WS2, doped with 10^20.23 cm⁻³ Ta, grown at 600 °C with anion share 0.3 and 10^−3.5 bar of hydrogen, annealed at 425 °C; r2SCAN (remark: hydrogen from H2 or its compound with the anion, whichever gives it the lower chemical potential); log10 of the holes per cm³: 20.23; acceptor level: 0.110 eV; log10 of the solubility per cm³: 20.43; supersaturation: -0.0972 eV